Simulation summary

At the r2SCAN level, tetragonal PaBr4 (I41/amd) shows a theoretical electronic band gap of 0.64 eV.
At the HSEsol level, cubic TiGe (F-43m) (constrained to the SnGe lattice) shows a theoretical electronic band gap of 0.84 eV.
Experiment gives RhSe2 (phase not stated) an optical gap of 0.6 eV (300 K, direct). At the PBE level, pyrite-type RhSe2 (Pa-3) shows a theoretical electronic band gap of 0.00 eV.
At the mBJ level, YScAlN3 (P3m1) shows a theoretical electronic band gap of 1.28 eV.